GGA-PBEsol predicts that B2PN in I-42d has an E_f of -0.5 eV atom⁻¹.
GGA-PBEsol predicts that lutetium bismuth oxide (LuBiO4) in C2/c has an E_f of -2.1 eV atom⁻¹.
MACE-MPA-0 (machine-learned potential) predicts that intermetallic WPd4 in I4/m has an E_f of -0.1 eV atom⁻¹.
BEEF-vdW predicts that ZrMoSe3Te in P3m1 has an E_f of -0.7 eV atom⁻¹.
HSE06 hybrid DFT gives rubidium tin antimonide (RbSnSb) in R3m an E_f of -0.4 eV atom⁻¹.
GGA-PBEsol gives barium lead hafnium oxide (BaPbHf2O6) in Imm2 an E_f of -3.0 eV atom⁻¹.
HSE06 hybrid DFT predicts that manganese gallium oxide (MnGa2O4) in I-4 has an E_f of -1.9 eV atom⁻¹.
PET-OMat-S (machine-learned potential) predicts that InGa3P3As in R3m has an E_f of -0.3 eV atom⁻¹.